{"compound": "Mg2SbS", "space_group": "#166", "method": "r2SCAN", "unscreened plasma energy of free electrons [eV]": 5.01, "least unscreened plasma energy over polarisations [eV]": 0.45, "lowest plasmon [eV]": 16.27, "interband onset [eV]": 1.14, "plasmonic quality −ε1/ε2 at 633 nm": 0.40, "sunlight absorbed by an opaque piece [%]": 50}
{"compound": "BaCo2N2", "space_group": "#140", "method": "r2SCAN", "unscreened plasma energy of free electrons [eV]": 1.96, "lowest plasmon [eV]": 11.15, "sunlight absorbed by an opaque piece [%]": 56, "daylight through a 10 nm film [%]": 35, "mean interband ε2 from 800 to 2500 nm": 19}
{"compound": "LaHfIn6", "space_group": "#123", "method": "r2SCAN", "unscreened plasma energy of free electrons [eV]": 5.04, "least unscreened plasma energy over polarisations [eV]": 4.90, "lowest plasmon [eV]": 12.17, "plasmonic quality −ε1/ε2 at 633 nm": 0.38, "sunlight absorbed by an opaque piece [%]": 31, "daylight through a 10 nm film [%]": 18}
{"compound": "La3Cu11", "space_group": "#71", "method": "r2SCAN", "unscreened plasma energy of free electrons [eV]": 3.49, "least unscreened plasma energy over polarisations [eV]": 2.69, "lowest plasmon [eV]": 12.21, "plasmonic quality −ε1/ε2 at 633 nm": 0.53, "sunlight absorbed by an opaque piece [%]": 36, "daylight through a 10 nm film [%]": 32}
{"compound": "Sn5Sb4Se", "space_group": "#139", "method": "r2SCAN+rVV10", "unscreened plasma energy of free electrons [eV]": 6.74, "least unscreened plasma energy over polarisations [eV]": 6.15, "lowest plasmon [eV]": 14.95, "plasmonic quality −ε1/ε2 at 633 nm": 0.95, "sunlight absorbed by an opaque piece [%]": 21, "daylight through a 10 nm film [%]": 13}
{"compound": "Th7Ru3", "space_group": "P63mc", "method": "r2SCAN", "unscreened plasma energy of free electrons [eV]": 2.04, "least unscreened plasma energy over polarisations [eV]": 1.80, "lowest plasmon [eV]": 12.94, "plasmonic quality −ε1/ε2 at 633 nm": 0.42, "sunlight absorbed by an opaque piece [%]": 31, "daylight through a 10 nm film [%]": 17}
{"compound": "Ca2Rh5Ga2Ge", "space_group": "P4/mbm", "method": "r2SCAN", "unscreened plasma energy of free electrons [eV]": 2.71, "least unscreened plasma energy over polarisations [eV]": 2.65, "lowest plasmon [eV]": 12.28, "sunlight absorbed by an opaque piece [%]": 48, "daylight through a 10 nm film [%]": 28, "width of hyperbolic range [eV]": 0.00}
{"compound": "V8Ru", "space_group": "#139", "method": "r2SCAN", "unscreened plasma energy of free electrons [eV]": 5.83, "least unscreened plasma energy over polarisations [eV]": 5.15, "lowest plasmon [eV]": 10.67, "sunlight absorbed by an opaque piece [%]": 36, "daylight through a 10 nm film [%]": 15, "width of hyperbolic range [eV]": 0.00}
{"compound": "YMgIr2Ga2", "space_group": "P-3m1", "method": "r2SCAN", "unscreened plasma energy of free electrons [eV]": 3.82, "least unscreened plasma energy over polarisations [eV]": 2.01, "lowest plasmon [eV]": 17.06, "plasmonic quality −ε1/ε2 at 633 nm": 0.22, "sunlight absorbed by an opaque piece [%]": 42, "daylight through a 10 nm film [%]": 26}
{"compound": "LaNiCu", "space_group": "#51", "method": "r2SCAN", "unscreened plasma energy of free electrons [eV]": 3.70, "least unscreened plasma energy over polarisations [eV]": 3.08, "lowest plasmon [eV]": 11.04, "plasmonic quality −ε1/ε2 at 633 nm": 0.27, "sunlight absorbed by an opaque piece [%]": 40, "daylight through a 10 nm film [%]": 25}
{"compound": "Ni3Zn2Ge", "space_group": "#65", "method": "r2SCAN", "unscreened plasma energy of free electrons [eV]": 6.17, "least unscreened plasma energy over polarisations [eV]": 5.85, "lowest plasmon [eV]": 16.38, "plasmonic quality −ε1/ε2 at 633 nm": 0.30, "sunlight absorbed by an opaque piece [%]": 39, "daylight through a 10 nm film [%]": 39}
{"compound": "Mg8Ir2Zn", "space_group": "#12", "method": "r2SCAN", "unscreened plasma energy of free electrons [eV]": 4.34, "least unscreened plasma energy over polarisations [eV]": 3.51, "lowest plasmon [eV]": 13.09, "plasmonic quality −ε1/ε2 at 633 nm": 0.32, "sunlight absorbed by an opaque piece [%]": 34, "daylight through a 10 nm film [%]": 20}